Simulation summary

tetragonal CdSiP2 (space group I-42d), Vac(P) defect
functional: HSE06
remark: further charges may be stable
ZPL energy for hole capture by the -1 charge state: 1.03 eV
relaxation energy E_rel (hole capture, initial charge -1): 0.22 eV
average vibrational quantum for hole capture by a center of charge -1: 33 meV
lower limit on the Huang–Rhys factor for hole capture by a center of charge -1: 6.4
crossing-point barrier for nonradiative multiphonon hole capture by the center in charge state -1: 0.76 eV
photoluminescence peak energy for radiative recombination of a valence-band hole with the defect in charge state -1: 0.81 eV